First-principles data

According to DFT-r2SCAN, Ca2HoTaO6 (calcium holmium tantalum oxide) [P21/c, monoclinic] has a formation energy of -3.49 eV per atom.